Mg<sub>2</sub>Ca<sub>4</sub>Sr<sub>5</sub> (Pbam, orthorhombic) by r2SCAN -> average volume per atom 45.3 A^3/atom
AlGaZn (C2/m, monoclinic) by r2SCAN -> ρλ along the worst axis 9.36 ×10⁻¹⁶ Ω m²
Li3WRh4 (I4/mmm) by r2SCAN -> unscreened plasma frequency 4.72 eV, rms band velocity at the Fermi level 5.76 ×10⁵ m/s, bulk resistivity × electron mean free path 13.3 ×10⁻¹⁶ Ω m², ħω_p,min 4.40 eV, maximum plasma frequency 4.87 eV, ρλ product along the best axis 12.2 ×10⁻¹⁶ Ω m²
K3CuCl5 (Ibam) by r2SCAN+rVV10 -> hole effective mass along [010] 2.3 m_e, hole mass parallel to the c-axis 3.1 m_e
C<sub>12</sub>H<sub>15</sub>ClN<sub>4</sub>O<sub>3</sub> (P-1, triclinic) by r2SCAN+rVV10 -> average Bader volume of C 9.1 Å³, average Bader volume of H 4.8 Å³, average Bader volume of O 16.5 Å³, average Bader volume of N 14.0 Å³, average Bader volume of Cl 33.7 Å³
Bi<sub>3</sub>AgCa<sub>3</sub> (C2/m, monoclinic) by r2SCAN+rVV10 -> Fermi-level DOS including spin-orbit effects 0.14 per eV per atom
GaFe<sub>6</sub>Ge (P4/mmm, tetragonal) by r2SCAN -> Fe 3d orbital occupancy per atom 6.8, centre of gravity of the occupied Fe 3d states with respect to the Fermi energy -2.75 eV, Ga 4s orbital occupancy per atom 1.3, centre of gravity of the occupied Ga 4s states with respect to the Fermi energy -7.73 eV, Ga 4p orbital occupancy per atom 2.7, centre of gravity of the occupied Ga 4p states with respect to the Fermi energy -4.06 eV
Mn<sub>2</sub>Ba<sub>2</sub>CsH<sub>11</sub> (I4/mmm, tetragonal) by r2SCAN -> α<sub>s</sub> (opaque sample) 82 %, visible light transmission (VLT) through a 10 nm film 88 %, bandwidth of hyperbolic dispersion 0.00 eV, mean ε2 over 800–2500 nm (interband only, no Drude term) 4.6